DFT results

BeHgPbSe4 (Ama2, no. 40) by MACE-MPA-0 (machine-learned potential) -> shear modulus (Hill average) 9.19 GPa, Young's modulus (Hill average) 24.41 GPa, highest zone-centre vibration of the computed cell 512.6 cm⁻¹, energy relative to the I-4 order 23.45 meV/atom, Poisson's ratio (Hill average) 0.328, longitudinal speed of sound in a polycrystal 2.403 km/s
Pd3Al (I4/mmm) by EAM (force field) (remark: doubtful: it relaxed to a cell whose proportions differ from the given one's by over 8%) -> shear modulus (Hill average) 41.58 GPa, Young's modulus (Hill average) 114.1 GPa, elastic constant C11 184.8 GPa, elastic constant C12 134.1 GPa, elastic constant C13 129.9 GPa, elastic constant C33 177.1 GPa
Fe2CoAlC (P4/mmm) by DFT-LDA (remark: doubtful) -> shear modulus (Hill average) 162.5 GPa, Young's modulus (Hill average) 406.3 GPa, elastic constant C11 599.0 GPa, elastic constant C12 122.0 GPa, elastic constant C13 121.1 GPa, elastic constant C33 520.9 GPa
α-O (C2/m), started as C2/m by rVV10 -> shear modulus (Hill average) 1.88 GPa, Young's modulus (Hill average) 5.04 GPa, largest spin moment on one atom 0.644 μB, Poisson's ratio (Hill average) 0.343